Calculated properties

When a 6-atom nickel nucleus on the clean TiN(100) surface (prior to any reaction with the substrate) is calculated with RPBE (remark: the same calculation in r2SCAN+rVV10 missed its lab check), the energy of the heaped or upright form less the flat-lying form is -0.80 eV.
We ran rev-vdW-DF2 on Ir_3/ML-WSe2 (ML = monolayer) (prior to any reaction with the substrate) (remark: the same calculation in r2SCAN+rVV10 missed its lab check; the flat form isn't level) and found that its energy of the heaped or upright form less the flat-lying form is -0.57 eV.
When W_4/ML-MoS2 (ML = monolayer) (prior to any reaction with the substrate) is calculated with rev-vdW-DF2 (remark: the same calculation in r2SCAN+rVV10 missed its lab check; rests on an intact structure that is metastable against reacting with the surface; the flat form isn't level), the energy of the heaped or upright form less the flat-lying form is -1.20 eV.
We ran r2SCAN+rVV10 on a cluster of 5 Ni atoms on α-cristobalite SiO2(101) with 4.9 surface F per nm² (prior to any reaction with the substrate) (remark: this method missed its lab check; a lower flat form between the capping groups may have been missed) and found that its energy of the heaped or upright form less the flat-lying form is -1.44 eV.
When Ta_6 on clean Si(100)-p(2×2) with buckled dimers (prior to any reaction with the substrate) is calculated with r2SCAN+rVV10 (remark: this method missed its lab check; an atom lies within the surface; a larger cell may hold a lower, longer shape; rests on an intact structure that is metastable against reacting with the surface; the flat form isn't level), the energy of the heaped or upright form less the flat-lying form is 0.50 eV.
When Au_4 on Ru(0001)-(2×2)-O (0.25 ML, hcp sites) (prior to any reaction with the substrate) is calculated with PBEsol (remark: the same calculation in r2SCAN+rVV10 missed its lab check; a larger cell may hold a lower, longer shape), the energy of the heaped or upright form less the flat-lying form is 0.21 eV.
When a 4-atom Sn cluster on bare cubic TaN(100), distorted (unreacted with the surface) is calculated with PBEsol (remark: the same calculation in r2SCAN+rVV10 missed its lab check; a soft, vacancy-free slab, unlike the real crystal), the energy of the heaped or upright form less the flat-lying form is 0.65 eV.
When a 6-atom Ti cluster on bare α-Al2O3(0001) (unreacted with the surface) is calculated with HSE06+D3(BJ)//r2SCAN+rVV10 (remark: the same calculation in r2SCAN+rVV10 missed its lab check; the program warned about an electronic state; the flat form isn't level), the energy of the heaped or upright form less the flat-lying form is 0.03 eV.